Calculated properties

Q: What does PBEsol give for Ag5AlF8 (C2/m)?
A: The min. optical phonon freq. at Γ (imag. as negative) is 18.69 cm⁻¹.

Task: estimate the r2SCAN result for CuCs<sub>3</sub>F<sub>6</sub> (#2) (at 4 GPa).
Answer: min. optical phonon freq. at Γ (imag. as negative) 40.38 cm⁻¹

Q: What does HISS give for Mn<sub>2</sub>Sr<sub>2</sub>OSe<sub>2</sub>F<sub>2</sub> (#139)?
A: The min. optical phonon freq. at Γ (imag. as negative) is 59.58 cm⁻¹.

Q: What does MACE-MPA-0 (machine-learned potential) give for TiIr (Cmmm) (+1.5% biaxial strain in the (001) plane)?
A: The min. optical phonon freq. at Γ (imag. as negative) is 78.01 cm⁻¹.

Q: What does PBEsol give for AuGeAs<sub>2</sub> (#12) (at 20 GPa)?
A: The min. optical phonon freq. at Γ (imag. as negative) is 55.09 cm⁻¹.

Task: estimate the r2SCAN result for SnAg<sub>2</sub>Cu<sub>2</sub>Sb (#99).
Answer: min. optical phonon freq. at Γ (imag. as negative) 58.53 cm⁻¹

Task: estimate the r2SCAN result for SrCa2SSe2 (Immm) (-1.2% biaxial strain in the (001) plane).
Answer: min. optical phonon freq. at Γ (imag. as negative) 113.5 cm⁻¹, average ε<sub>∞</sub> 4.845 and mean long-wavelength refractive index 2.201

Q: What does PBEsol give for TlCa<sub>2</sub>IO<sub>6</sub> (#146)?
A: The min. optical phonon freq. at Γ (imag. as negative) is 64.03 cm⁻¹.

Task: estimate the r2SCAN result for Fe<sub>2</sub>YGeSi (#107) (biaxially strained by +0.75% in the (001) plane) (remark: doubtful: it relaxed to a cell whose proportions differ from the given one's by over 8%).
Answer: min. optical phonon freq. at Γ (imag. as negative) 124.1 cm⁻¹

Q: What does PBEsol give for matlockite (PbFCl)?
A: The min. optical phonon freq. at Γ (imag. as negative) is 44.95 cm⁻¹, the direction-averaged lattice contribution to the thermal conductivity at room temperature is 1.104 W/mK, the basal-plane (⊥ c) lattice thermal conductivity at room temperature is 1.293 W/mK, the lattice thermal conductivity parallel to c (300 K) is 0.725 W/mK and the isotopically pure lattice thermal conductivity κ<sub>pure</sub> at room temperature, averaged over x, y and z is 1.106 W/mK.

Task: estimate the r2SCAN result for RhNiMg<sub>4</sub> (#65) (biaxially strained by -3% in the (010) plane).
Answer: min. optical phonon freq. at Γ (imag. as negative) 138.2 cm⁻¹

Q: What does PET-MAD-S 1.6 (machine-learned potential) give for ordered Zn<sub>2</sub>Se<sub>0.5</sub>S<sub>0.5</sub>Po (#82) ([110] axis strained uniaxially by +3%)?
A: The min. optical phonon freq. at Γ (imag. as negative) is 53.50 cm⁻¹.